Calculated properties

[DFT (r2SCAN)] Be3In2O4 (space group I-4m2): ρ = 5.26 g/cm³, energy relative to the most stable decomposition products = 196 meV atom⁻¹, energy of cohesion = 5.20 eV per atom, DOS(EF) = 0.07 per eV per atom
[r2SCAN+rVV10] InGaSe3 (space group P6_1): ρ = 5.27 g/cm³, energy of cohesion = 3.45 eV per atom
[DFT (r2SCAN)] La2FeGa6 (space group Fm-3m): ρ = 6.92 g/cm³, energy relative to the most stable decomposition products = 59 meV atom⁻¹, energy of cohesion = 3.84 eV per atom, DOS(EF) = 0.32 per eV per atom
[DFT (r2SCAN)] Co3Ni (space group Pm-3m): ρ = 9.15 g/cm³, energy relative to the most stable decomposition products = 12 meV atom⁻¹, energy of cohesion = 4.69 eV per atom, DOS(EF) = 0.72 per eV per atom